Calculated properties

At the AM05 level, Ti2ZrZn3 (space group P4/mmm) (on the lattice of Ti2NbZn3) shows a N(E) within ~0.2 eV of E_F of 0.922 states/eV per atom.
According to DFT (PBEsol), Ag2ZnGa (space group Cmmm) has a N(E) within ~0.2 eV of E_F of 0.269 states/eV per atom, a mean carrier speed at the Fermi energy of 10.17 10⁵ m/s, a polycrystalline shear modulus in the Voigt-Reuss-Hill approximation of 17.45 GPa, a Young's modulus E in the Hill approximation of 49.48 GPa, a Poisson's ratio (Hill) of 0.418 and a polycrystalline longitudinal elastic wave velocity v_l of 3.660 km s⁻¹.
At the HISS level, copper dialuminide (CuAl2) (space group P21/m) shows a N(E) within ~0.2 eV of E_F of 0.226 states/eV per atom.
At the DFT (PBEsol) level, TaMo6 (space group R-3m) shows a N(E) within ~0.2 eV of E_F of 0.505 states/eV per atom, a polycrystalline shear modulus in the Voigt-Reuss-Hill approximation of 124.0 GPa, a Young's modulus E in the Hill approximation of 322.7 GPa, a C11 of 429.2 GPa, a C12 of 180.9 GPa and a C13 of 202.6 GPa.